Ti3CoBe8 (space group R3m, #160); r²SCAN; Co local moment: 0.96 μ_B
VHBr4 (space group C2/c, #15); r²SCAN+U+rVV10; V local moment: 1.86 μ_B
ScZr2Co (space group P4mm, #99); r²SCAN; Sc local moment: -0.14 μ_B; Co local moment: 1.45 μ_B
PbPuF6 (space group R-3m, #166); r²SCAN+U; Pu local moment: 3.52 μ_B
EuTiN2 (space group Pmmn, #59); r²SCAN; Eu local moment: 6.58 μ_B; Ti local moment: 0.07 μ_B
Ba5Ga2Sb (space group I4/mcm, #140); r²SCAN; Ga local moment: 0.07 μ_B
WFeNi2 (space group I-4m2, #119); r²SCAN; W local moment: -0.48 μ_B; Fe local moment: 1.98 μ_B
SrUNbO6 (space group P-31c, #163); r²SCAN+U; U local moment: 0.90 μ_B
Na3Sr2EuBiAs2 (space group Amm2, #38); r²SCAN+rVV10; Eu local moment: 6.94 μ_B; As local moment: -0.03 μ_B
BaCuPuO5 (space group C2/c, #15); r²SCAN; Cu local moment: -0.30 μ_B; Pu local moment: 1.57 μ_B
K3GdAs2S8 (space group C2/c, #15); r²SCAN+rVV10; Gd local moment: 6.99 μ_B
Ta2CrFe (space group Cmcm, #63); r²SCAN; Ta local moment: -0.09 μ_B; Fe local moment: 1.64 μ_B
LiCa2Rh3 (space group R-3m, #166); r²SCAN; Ca local moment: -0.03 μ_B; Rh local moment: 0.44 μ_B
Mn2Co3Zn3 (space group Pmmm); r²SCAN; Mn local moment: 3.48 μ_B
CaCeReH6 (space group F-43m, #216); r²SCAN; Ce local moment: 0.96 μ_B
VNi3Ir (space group Cm, #8); r²SCAN; V local moment: -0.09 μ_B; Ir local moment: 0.23 μ_B
Sc5Ta (space group Amm2, #38); r²SCAN; Ta local moment: -0.09 μ_B
Cs2Pa2PuTe6 (space group C2/m, #12); r²SCAN+rVV10; Pa local moment: 1.21 μ_B; Pu local moment: 5.26 μ_B
MgMnNi4 (space group F-43m, #216); r²SCAN; Mg local moment: -0.05 μ_B; Mn local moment: 4.01 μ_B; Ni local moment: 0.58 μ_B
CuMn2O5 (space group Cc); r²SCAN+U; Cu local moment: -0.70 μ_B
CoTcO4Cl (space group P-1, #2); r²SCAN+U+rVV10; Co local moment: 2.57 μ_B; Cl local moment: 0.09 μ_B
ZnSc2VO6 (space group P1, #1); r²SCAN+U; V local moment: 0.75 μ_B
BiCu2F8 (space group I422, #97); r²SCAN; Cu local moment: 0.44 μ_B
K2Cr2NpS6 (space group C2/m, #12); r²SCAN; Cr local moment: 2.80 μ_B; Np local moment: 3.04 μ_B